DFT results

We ran PBEsol on the band of the Si-O stretch of OH bonded to Si (mixed with the bend of OH bonded to Si; motion of the slab's own bonds; the higher in wavenumber of 2 such; 2 modes per cell) at the reacting site after the step Hf-O-H* + SiMe3(NMe2) → Hf-O-SiMe3* + HNMe2 (earlier: HfCl4 binds at O-H and loses Cl as HCl, then H2O replaces the grafted group's Cl with OH, releasing HCl (three times)) on α-cristobalite SiO2(101) with 4.9 single silanols per nm² (1.6 nm² cell) (remark: such values missed their lab check in r2SCAN+rVV10; another conformer than in r2SCAN+rVV10; the product may have lower forms) and found that its intensity-weighted average harmonic wavenumber is 963 cm-1.

When a H–O defect pair (H_{i}–O_{i}) in orthorhombic HfO2 (hafnium(IV) oxide) in Pca2_1 (charge -1, at a 3-fold site of O, C1 symmetry, local vibrational mode: the highest of 3, mainly a stretch of O-H) is calculated with r2SCAN (remark: rough, as the stretch pulls hard on its neighbours), the harmonic wavenumber ν̃ is 3278 cm-1, the harmonic wavenumber with deuterium substituted for the hydrogen atom of the defect is 2385 cm-1 and the harmonic vibrational frequency with ¹⁸O substituted for ¹⁶O at the defect O atom is 3267 cm-1.